DFT results

InSe(0001) (P6₃/mmc)/hexagonal SrIn₂P₂(0001) stack by r²SCAN+rVV10 with HSE06 band edges => valence band lineup (film measured from the substrate) -0.870 eV, conduction band lineup (film measured from the substrate) -0.751 eV
orthorhombic Ag₃PS₄(100)/rhombohedral NaYS₂(0001) stack by r²SCAN+rVV10 with HSE06 band edges => valence band lineup (film measured from the substrate) 0.594 eV, conduction band lineup (film measured from the substrate) -0.291 eV
R-3c FeBO3(10-14) on P21/c La2SiO5(10-1) by r²SCAN+rVV10 with HSE06 band edges => valence band lineup (film measured from the substrate) -0.00363 eV, conduction band lineup (film measured from the substrate) -2.51 eV
P42/mnm SnO2(100) on I4/mmm SrO2(001) by r²SCAN+rVV10 with HSE06 band edges => valence band lineup (film measured from the substrate) -2.39 eV, conduction band lineup (film measured from the substrate) -4.24 eV
P-43m Cu3TaSe4(110) on Fm-3m K2Te(110) by r²SCAN+rVV10 with HSE06 band edges => valence band lineup (film measured from the substrate) -0.0632 eV, conduction band lineup (film measured from the substrate) -0.450 eV
hexagonal CdSe(101̄0)/tetragonal Y₂Ge₂O₇(100) stack by r²SCAN+rVV10 with HSE06 band edges => valence band lineup (film measured from the substrate) 3.21 eV, conduction band lineup (film measured from the substrate) -1.16 eV
orthorhombic perovskite NaMgF₃(001)/trigonal CaMg₂Bi₂(011̄1) stack, lattice match 2 by r²SCAN+rVV10 with HSE06 band edges => valence band lineup (film measured from the substrate) -8.05 eV, conduction band lineup (film measured from the substrate) 0.993 eV
cubic Pr₂O₃(110)/cubic GaAs(110) stack by r²SCAN+rVV10 with HSE06 band edges (remark: 4f levels left out) => valence band lineup (film measured from the substrate) -2.99 eV, conduction band lineup (film measured from the substrate) 0.749 eV
rhombohedral KLaTe₂(0001)/monoclinic Te₂O₅(100) stack, lattice match 2 by r²SCAN+rVV10 with HSE06 band edges => valence band lineup (film measured from the substrate) 3.07 eV, conduction band lineup (film measured from the substrate) 1.69 eV
Fm-3m Li2Te(111) on I4/mmm La2O2Te(102), fit 4 by r²SCAN+rVV10 with HSE06 band edges => valence band lineup (film measured from the substrate) -0.188 eV, conduction band lineup (film measured from the substrate) 0.115 eV
Immm RbO(001) on Fm-3m HfO2(110) by r²SCAN+rVV10 with HSE06 band edges => valence band lineup (film measured from the substrate) 4.06 eV, conduction band lineup (film measured from the substrate) 2.12 eV
Pmn21 Cu2ZnSiS4(010) on Fd-3m ZnAl2S4(111) by r²SCAN+rVV10 with HSE06 band edges => valence band lineup (film measured from the substrate) 0.522 eV, conduction band lineup (film measured from the substrate) -0.191 eV